Calculated properties

Crystal	Symmetry	Case	Theory	Remark	Result
adlayer of MoCp on Si-terminated tetragonal MoSi2(112)	-	periodic surface cell of 1.24 square nanometres	rev-vdW-DF2	-	Φ at 3.2 adsorbates per nm² 3.74 eV; layer-averaged Bader charge of the adsorbates at a surface density of 3.2 nm⁻² 0.12 e; Φ at 4.0 adsorbates per nm² 4.02 eV; layer-averaged Bader charge of the adsorbates at a surface density of 4.0 nm⁻² 0.07 e
3C-SiC	F-43m	Rh on C's site, charge +1, no free-carrier scattering, 1e20 defects/cm³	HSE06 (partly with r2SCAN force constants) + T-matrix and Boltzmann transport	the same calculation in r2SCAN missed its lab check on dopants that give free carriers; the defect's scattering is probably a little low; may not be converged in the phonon mesh; from a small supercell, whose images affect the defect strongly	drop in κ$_{lat}$ at T = 300 K 61 %; added lattice thermal resistivity Δ(1/κ$_L$) at 300 K 2.9 m K/kW
gas-phase dissociative ionization e⁻ + SiMe3I → SiMe3⁺ + I + 2 e⁻	-	-	B2GP-PLYP-D3(BJ)//ωB97X-D3(BJ)	not checked against measurements	0 K thermochemical limit for the reaction 9.67 eV
amorphous In-Ga-Zn oxide (In:Ga:Zn = 4:1:1)	-	In atom (neighbours O at 2.04, 2.12, 2.12 and 2.31 Å; H at 1.87 Å; nearest metal Zn at 3.19 Å; 1.87 Å from the defect) at an O vacancy holding one H (charge +1; as H on metal; the missing O was bonded to 3 In and 1 Zn; nearest metals In at 2.0 Å, In at 2.2 Å, Zn at 2.3 Å, In at 2.4 Å and Zn at 3.2 Å)	HSE06 on r2SCAN geometries	such values missed their lab check, which had only other elements; a learned potential made the glass	¹¹⁵In NQCC (C_Q) -151 MHz; η (EFG) 0.62
antipolar orthorhombic (Pbca) HfO2 with Cd on 9.38% of the cation sites and compensating vacancies on 4.69% of the O sites	-	stress-free, one quasi-random Hf29Cd3O61 cell	HSE06 on r2SCAN+rVV10 geometries	not checked against measurements	energy referenced to the polar Pca21 structure -7.6 meV per formula unit
normal-density amorphous SiO$_2$ generated by bond switching	-	one N2 molecule, min.-energy site, 1 cell, d(center–nearest atom) = 2.82 Å in pristine glass, min. contact d(N···O) = 2.89 Å	r2SCAN+rVV10	not checked against measurements; the glass is a bond-switching model	ΔE$_{sol}$ (free gas → dissolved state, negative if exothermic) -0.27 eV; zero-point correction to the dissolution energy 0.03 eV
a free-standing (-111) film of 3 cation layers cut from monoclinic (P21/c) HfO2	-	bare	r2SCAN+rVV10	not checked against measurements	ECoN in cation layer 1 from the surface (mean of both sides) 5.8; ECoN in cation layer 2 from the surface (mean of both sides) 6.8
gaseous Nb(NtBu)H	-	name: (tert-butylimido)hydridoniobium	PBE0-D3(BJ)//ωB97X-D3(BJ)	not checked against measurements; a ground state's spin is unsure	adiabatic electron affinity (AEA) 0.78 eV; vertical detachment energy (VDE) of the anion 1.16 eV